First-principles data

- SrPdPtP (space group Imm2): r2SCAN D(EF) 0.33 per eV per atom
- Ac2CeO6Rb3 (space group C2/m, No. 12): r2SCAN+U modulus of the Ce atomic spin moment with SO coupling 0.92 μB, net spin magnetic moment including spin–orbit interaction 0.99 μB per formula unit
- BaPdTe (space group P63/mmc, No. 194): r2SCAN+rVV10 average atomic basin volume of barium from Bader analysis 26.6 Å3, average atomic basin volume of palladium from Bader analysis 25.6 Å3, average atomic basin volume of tellurium from Bader analysis 34.3 Å3
- KSn2P2 (space group R-3m): r2SCAN+rVV10 band center ε_3p − EF of occupied P states -2.60 eV